[DFT-r2SCAN] amorphous oxide of indium, gallium and zinc, metal atomic ratio 5:1:3 (remark: a learned potential made the glass): mean CN(O) = 3.72
[DFT-r2SCAN] W at the Σ5 (310)[001] symmetric tilt grain boundary in fcc Cu, substituting for Cu, 1.24 solute atoms per nm²: nearest-neighbor W-Cu distance (shortest) = 2.63 Å, net Bader charge of the W solute atom = 0.66 e, change in grain boundary normal expansion with respect to the clean boundary = 0.03 Å
[transition-state theory on ωB97M-V//PBE0-D3(BJ) with Lindemann falloff] gas-phase reaction NCCHO → HCN + CO (remark: this method missed its lab check on main-group rates): common logarithm of the gas-phase rate coefficient in s⁻¹ at 300 °C, N2 pressure 100 Pa = -11.4
[r²SCAN+rVV10] wurtzite ZnO containing 25 at.% calcium relative to total cations, (0001) film at +1% biaxial strain, one quasi-random Zn36Ca12O48 cell: (Z*11 + Z*22)/2 of Zn, mean, with axis 3 along c = 2.06 e, Z*33(Zn), mean, with axis 3 along c = 2.05 e, (Z*11 + Z*22)/2 of Ca, mean, with axis 3 along c = 2.24 e, Z*33(Ca), mean, with axis 3 along c = 2.36 e, (Z*11 + Z*22)/2 of O, mean, with axis 3 along c = -2.10 e, Z*33(O), mean, with axis 3 along c = -2.13 e
[DFT-r2SCAN] non-crystalline In–Ga–Zn oxide with [In]:[Ga]:[Zn] = 1:1:4, O atom (bonded to 1 Ga and 2 Zn; 2.88 Å from the defect) at an O vacancy holding two H (charge 0; as two H on metals; the missing O was bonded to 4 Zn; nearest metals Zn at 1.9 Å, Zn at 2.0 Å, Zn at 2.1 Å, Zn at 2.1 Å and Zn at 3.7 Å) (remark: such values missed their lab check; a learned potential made the glass; includes a lasting rearrangement of the glass; the sign means little, as η is near 1): ¹⁷O NMR quadrupolar coupling parameter C_Q = -4.90 MHz, electric-field-gradient (EFG) asymmetry η = 0.95
[DFT-HSE06] B-Ta2O5 (space group C2/c), interstitial Si, with the pure elements as reservoirs (remark: a lower state may be missing; not checked against measurements): midgap formation energy = -4.83 eV, defect charge state q (EF at midgap) = 4 e, defect formation energy at the valence band maximum (q = +4) = -14.35 eV, defect formation energy at the valence band maximum (q = +3) = -10.37 eV
[harmonic transition-state theory on r²SCAN+rVV10//rev-vdW-DF2] reaction ring-C6* → chain-C6* on Co/Si-terminated CoSi(100), chain-C6: a chain of bare carbon atoms, ring-C6: a ring of bare carbon atoms (remark: the same calculation in rev-vdW-DF2 missed its lab check on barriers; the surface itself rearranges; the barrier may be too low, as DFT didn't follow the whole path; the slab's lower magnetic state isn't used): log10 of the rate constant of the forward reaction in s⁻¹ at 200 °C = 7.5, log10 of the rate constant of the forward reaction in s⁻¹ at 300 °C = 8.6, log10 of the rate constant of the forward reaction in s⁻¹ at 400 °C = 9.3, common logarithm of the rate constant of the back reaction in s⁻¹ at 300 °C = -2.2
[binary-encounter-Bethe (BEB) theory on Hartree-Fock orbitals with an ωB97M-V threshold] gaseous TiF4(OH2), name: aquatetrafluorotitanium (remark: not checked against measurements; Hartree-Fock's electronic state may differ from DFT's): electron collisional ionisation rate coefficient in a Maxwellian plasma with kT_e = 2 eV = 1.3e-17 m³/s, electron collisional ionisation rate coefficient in a Maxwellian plasma with kT_e = 3 eV = 2.5e-16 m³/s, electron collisional ionisation rate coefficient in a Maxwellian plasma with kT_e = 5 eV = 3.4e-15 m³/s, electron collisional ionisation rate coefficient in a Maxwellian plasma with kT_e = 10 eV = 3.1e-14 m³/s
[transition-state theory on PBEsol with r²SCAN+rVV10's prefactor] Cu monomer on Nb(110) (remark: the same calculation in r2SCAN+rVV10 missed its lab check on barriers): adatom hop rate per path along the easy diffusion direction at 25 °C = 2.4e+07 s⁻¹, adatom hop rate per path along the easy diffusion direction at 100 °C = 2.1e+08 s⁻¹, adatom hop rate per path along the easy diffusion direction at 250 °C = 2.4e+09 s⁻¹, adatom hop rate per path along the easy diffusion direction at 400 °C = 9.5e+09 s⁻¹
[HISS] near-interface N dangling bond back-bonded to three Ga atoms in Al2O3/GaN(0001), 1.1 Å into the GaN from interface 2, the N face, (000-1), of GaN against Al2O3, total charge 0, reaction: N• + H2 → N-H + H (remark: one path at one site in one model; the released atom ends up bonded, not free; a doubtful saddle; no saddle lies above both ends; not checked against measurements): energy of the transition state with respect to the neutral dangling bond plus free H2 = 0.63 eV
[r²SCAN + Boltzmann transport with a constant mean free path] MoSi2-type Ti2Pd (space group I4/mmm), r2SCAN structure (remark: not checked against measurements): transverse orbital magnetoresistance Δρ/ρ at Bλ = 100 T nm (averaged over three axes) = 0.50 %, transverse orbital magnetoresistance Δρ/ρ at Bλ = 1000 T nm (averaged over three axes) = 19 %, orbital LMR at B × MFP = 100 T nm (mean of three axes) = 0.30 %, orbital LMR at B × MFP = 1000 T nm (mean of three axes) = 11 %
[LAK with a full core hole on r²SCAN geometries] non-crystalline In–Ga–Zn oxide with [In]:[Ga]:[Zn] = 3:1:2, O atom (neighbours Ga at 1.87 Å (which has 4 O), In at 2.17 Å (5 O), In at 2.17 Å (5 O); 2.91 Å from the defect) at an O vacancy (charge +2; the missing O was bonded to 1 In, 1 Ga and 2 Zn; nearest metals Zn at 2.3 Å, In at 2.7 Å, Zn at 2.7 Å, Ga at 2.9 Å and Ga at 3.3 Å) (remark: such values missed their lab check; a learned potential made the glass): O K-edge absorption onset shift relative to the same atom without the defect = -0.13 eV, defect-induced shift of the same atom's O K-edge absorption centroid = -0.28 eV
[HSE06 on r²SCAN+rVV10 geometries] vacancy-compensated Mg-doped Hf0.5Zr0.5O2 (monoclinic, P21/c) with 3.12% Mg on cation sites and 1.56% vacancies on O sites, clamped to the polar phase's (111) plane at +2% biaxial strain, in its own lowest orientation, one quasi-random Zr16Hf15MgO63 cell (remark: not checked against measurements): energy relative to the polar orthorhombic Pca2_1 film = -8.7 meV per formula unit
[B3LYP-D4/C-PCM with no outer waters] [Ni(C6H4O2)(OH)(H2O)3]⁻ anion in water, octahedral, triplet, ligand bound by 2 phenolic O; ligand, in any protonation state: catecholate: shortest bond length from Ni to the ligand's phenolic O = 2.009 Å, longest bond length from Ni to the ligand's phenolic O = 2.018 Å, Ni–O(hydroxide) bond distance = 2.033 Å, shortest Ni–O(water) distance = 2.159 Å, longest Ni–OH2 bond length = 2.326 Å
[vdW-DF2] EtCOOH adsorbed on bare Rh(111), coverage 1.01 per nm², intact: d_min(O_ads-Rh_surf) = 2.24 Å
[transition-state theory on r²SCAN+rVV10] phosphosilicate glass with one P to eight Si (modelled as Si32P4O74), reaction Si-O + H2O → Si-OH + H-O of one molecule with one Si-O bond, at one 1.62 Å bond picked as typical, with the attacked Si bonded to 4 O, and the leaving O to 2 Si at an angle of 137° to the bond (remark: not checked against measurements; the glass is a bond-switching model; may be several orders of magnitude too high; no tunnelling or back reaction): log₁₀ k (k in s⁻¹, from the reactant complex, 25 °C) = -16.9
[r²SCAN+rVV10//rev-vdW-DF2] cyclo[CH(O)CHCHCHCH]_ad → CHCHCHCHCHO_ad on the (110) surface of Mo (remark: not checked against measurements): ΔEr (each adsorbed species calculated separately) = -0.54 eV
[HSE06-D3//r²SCAN+rVV10] Mo(CO)6 on the hydroxylated (-111) facet of monoclinic-phase ZrO2 bearing 4.5 bridging OH nm⁻², coverage 0.75 per nm², intact (remark: not checked against measurements): binding energy to the surface (negative if bound) = -0.83 eV
[DFT-HSE06] vacancy of B beside a vacancy of N in free-standing monolayer h-BN (remark: the conduction band edge is a weakly bound state; such values missed their lab check): transition level ε(+/0) measured down from the CBM = 5.91 eV, transition level ε(0/−) measured down from the CBM = 2.62 eV
[DFT-r2SCAN] RuAl (space group Pm-3m), in compression along [100], other stresses relaxed (remark: the structure may change to another form before the highest stress; past the first instability in r2SCAN): separation r(Ru–Ru) of the neighboring atoms pulled apart most under compression to 30% strain = 3.561 Å
[harmonic transition-state theory on RPBE//rev-vdW-DF2] bond cleavage in CH2NCH* yielding CH2NC* and H* on the Mo/N-terminated (001) facet of β-phase Mo2N (remark: the program warned about an electronic state): log10 of the rate constant of the forward reaction in s⁻¹ at 200 °C = 7.9, log10 of the rate constant of the forward reaction in s⁻¹ at 300 °C = 8.9, log10 of the rate constant of the forward reaction in s⁻¹ at 400 °C = 9.5, log₁₀(k_−1/s⁻¹), reverse step, per site with θ = 1 for each reacting adsorbate, T = 300 °C = 9.2
[RPBE//rev-vdW-DF2] Ir(CH2CHCH2)(CO)3(a) → Ir(CO)3(a) + CH2CHCH2(a) on the iridium (111) surface (remark: it probably has a faster way to split): transition-state energy referenced to the vapour-phase reactant = -0.83 eV
[DFT-r2SCAN] ZnO with 25% cation-site Ca doping in the layered-hexagonal (h-BN-type) phase, layers held planar, stress-free, one quasi-random Zn36Ca12O48 cell (remark: not checked against measurements): a-axis length = 3.541 Å, c lattice parameter = 4.579 Å
[r²SCAN+rVV10] tetragonal HfO2 in P42/nmc with Y at 6.25% and Sc at 6.25% of the cation sites and O vacancies at 3.12% of the O sites for charge neutrality, stress-free, one quasi-random Hf28Y2Sc2O62 cell (remark: the tetragonal cell is distorted, and is tetragonal only on average): average dynamical charge of Y, Born (transverse) = 3.95 e, average dynamical charge of Hf, Born (transverse) = 5.18 e, average dynamical charge of Sc, Born (transverse) = 3.87 e, average dynamical charge of O, Born (transverse) = -2.59 e